Computed values

Q: What does r2SCAN meta-GGA give for a (11-20) film of LiYbPb (about 10 Å thick, with Au for the outermost Li)?
A: The theoretical E_gap is 0.00 eV.

Task: estimate the DFT (PBEsol) result for a neutral Ba vacancy in BaSrNCl in R3m (28-atom cell, from the pure elements).
Answer: formation energy E_f 4.03 eV

Q: What does DFT (PBEsol) give for the neutral V_Mg defect in MgRhPdGa in F-43m, no. 216 (32-atom supercell)?
A: The electronic density of states near the Fermi level (within about 0.4 eV) is 0.313 states/eV per atom.

Task: estimate the TASK result for Pd3NiGe4 in Pm, no. 6.
Answer: electronic density of states near the Fermi level (within about 0.4 eV) 0.281 states/eV per atom

Task: estimate the HSE06 hybrid DFT result for the K_Ba defect in Ba2MgUO6 in Fm-3m, no. 225 (on 1 of 8 sublattice sites).
Answer: theoretical widest band gap in the vicinity of the Fermi level 3.881 eV and theoretical gap between the highest occupied and lowest unoccupied levels 0.000 eV

Task: estimate the r2SCAN+SOC result for the Pt2Sn3 (10-11) surface in R-3c, no. 167 (film thickness 5.6 Å).
Answer: work function Φ 4.57 eV

Q: What does DFT (PBEsol) give for the W3MoC4 (100) surface in Imm2, no. 44 (film thickness 4.3 Å)?
A: The E_surf is 4.11 J m⁻².

Q: What does M05 give for Sb substituting for Te in Cu2Al2S3Te in C2 (1 in 4) (remark: doubtful: the run may have ended in a false, metastable or unconverged electronic or spin state)?
A: The theoretical widest band gap in the vicinity of the Fermi level is 1.419 eV, the theoretical gap between the highest occupied and lowest unoccupied levels is 0.000 eV and the maximum atom-resolved spin moment is 0.339 Bohr magnetons.

Task: estimate the rVV10 result for SnSb2Te4 in R-3m.
Answer: length of lattice vector a 4.437 Å and c-axis lattice parameter 41.93 Å
As measured, it has a = 4.296, c = 41.546 Å (trigonal, XRD).

Task: estimate the HISS result for the (11-20) surface of SrNiCuSi in P-6m2 (10.1 Å film).
Answer: electronic density of states near the Fermi level (within about 0.2 eV) 0.418 states/eV per atom

Task: estimate the HSE06 hybrid DFT result for CdHg2Zn2Se5 in Imm2.
Answer: theoretical lowest direct bandgap 0.818 eV

Task: estimate the WC result for the neutral Sb_As defect in Al6P3AsSb2 in P3m1, no. 156 (48-atom simulation cell, with respect to the elemental phases) (remark: doubtful: it includes the strain energy of another functional's geometry).
Answer: formation energy E_f 0.95 eV

Task: estimate the r2SCAN50 result for Ga2AsSb in P3m1, no. 156 (remark: doubtful).
Answer: theoretical widest band gap in the vicinity of the Fermi level 2.129 eV and theoretical gap between the highest occupied and lowest unoccupied levels 2.129 eV
In the lab, GaAs0.5Sb0.5 (alloy, F-43m) shows a band gap of 0.81 eV.

Q: What does HISS give for the Sc2In3N5 (11-20) surface in R3m, no. 160 (film thickness 3.5 Å)?
A: The theoretical lowest direct bandgap is 2.645 eV.

Q: What does SCAN+rVV10 give for the NaCdAs (110) surface in F-43m, no. 216 (film thickness 9.2 Å)?
A: The electron affinity (EA) is 3.26 eV.

Q: What does vdW-DF2 give for the Cu_Zn defect in SrZn2P2 in I4/mmm, no. 139 (on 1 of 10 sublattice sites)?
A: The energy of substitution is 0.39 eV.

Q: What does DFT (PBEsol) give for the neutral Ge_Nb defect in ZrNbCGe in P-3m1, no. 164 (32-atom simulation cell, with respect to the elemental phases)?
A: The formation energy E_f is 4.32 eV.

Task: estimate the r2SCAN+SOC result for Sn substituting for Si in V6RhSi in Pm-3 (1 in 4).
Answer: energy of substitution 1.72 eV

Q: What does r2SCAN meta-GGA give for the Al_In defect in Ag2InGaTe4 in I-42m, no. 121 (on 1 of 4 sublattice sites)?
A: The length of lattice vector a is 6.250 Å, the c-axis lattice parameter is 13.08 Å, the average distance from the impurity site to the 4 nearest atoms is 2.681 Å and the per-atom volume change ΔV/V_0 is -1.235 %.

Q: What does r2SCAN meta-GGA give for the neutral V_Fe defect in Sr3Ag2Fe2O5S2 in I4/mmm, no. 139 (28-atom simulation cell, with respect to the elemental phases) (remark: not the ground state; doubtful)?
A: The formation energy E_f is 3.50 eV.

Task: estimate the PET-MAD-S 1.6 (machine-learned potential) result for the (110) surface of ZrCu2Zn in Fm-3m (4.3 Å film).
Answer: E_surf 1.67 J m⁻²

Q: What does vdW-DF3-opt2 give for the TiV6Mo5 (010) surface in Cmmm, no. 65 (film thickness 12.9 Å)?
A: The work function Φ is 4.89 eV.

Q: What does DFT-LDA give for the Se_Te defect (10-fold site) in La2STe2 in Cmc21, no. 36 (on 1 of 12 sublattice sites)?
A: The theoretical widest band gap in the vicinity of the Fermi level is 1.135 eV and the theoretical gap between the highest occupied and lowest unoccupied levels is 1.135 eV.

Task: estimate the r2SCAN meta-GGA result for the TaPt4 (001) surface in I4/m, no. 87 (film thickness 11.7 Å).
Answer: E_surf 2.25 J m⁻²

Q: What does HSE06+D3 give for SiSe2 in P-4m2?
A: The length of lattice vector a is 3.549 Å, the c-axis lattice parameter is 6.097 Å, the D_calc is 4.022 g/cc, the mean NN distance is 2.292 Å and the average spacing between neighboring layers is 6.097 Å.
When SiSe2 (phase not stated) is measured, the density is 3.665 g/cm³.

Task: estimate the rVV10 result for the Se_S defect (site 8 of 8) in HfZr2TiS8 in P1, no. 1 (on 1 of 16 sublattice sites) (remark: doubtful: it relaxed to a cell whose proportions differ from the given one's by over 8%).
Answer: energy of substitution 0.65 eV

Q: What does HSE06 hybrid DFT give for a (110) film of Cd2ZnSe3 (thickness ≈ 8 Å, indexed as {21-30} in the underlying hexagonal cell, Te substituted for the outermost Se)?
A: The electron affinity (EA) is 3.64 eV.

Task: estimate the r2SCAN+rVV10 result for Cu substituting for Co in Co3Si in P63/mmc (1 in 18).
Answer: energy of substitution 0.34 eV

Q: What does DFT (PBEsol) give for the neutral Ge_Au defect in Ba3Au2Ge4 in C2/m, no. 12 (27-atom supercell)?
A: The electronic density of states near the Fermi level (within about 0.4 eV) is 0.475 states/eV per atom.

Q: What does HSE06 hybrid DFT give for antiperovskite MgCo3C in Pm-3m?
A: The electronic density of states near the Fermi level (within about 0.4 eV) is 0.495 states/eV per atom, the spin polarisation near the Fermi level is -74.65 % and the maximum atom-resolved spin moment is 1.886 Bohr magnetons.

Q: What does HSE03 give for the YScSb (100) surface in P4/nmm, no. 129 (film thickness 10.7 Å)?
A: The work function Φ is 3.54 eV.

Q: What does DFT (PBEsol) give for the Sn_Pb defect in AgPb2ClBr4 in C2/m, no. 12 (on 1 of 6 sublattice sites)?
A: The energy of substitution is 0.43 eV.